Calculations on the W-Ni-Ru compound W2NiRu [P4/mmm] with r2SCAN yield an average volume per atom of 13.9 Å³/atom.
With r2SCAN, we obtain for the Fe-Pt-Cu compound Fe3Pt12Cu [P4/mmm] an absolute local spin moment on Fe including SOC of 3.56 μB and a total ms (with SOC) of 13.88 μB per formula unit.
Calculations on Ac6WO12 (actinium tungsten oxide) [R-3] with HSE06 yield a theoretical bandgap of 4.47 eV.
Calculations on Fr4Ag3F10 (francium silver fluoride) [I4/mmm] with r2SCAN yield a current spin polarization of -42 %.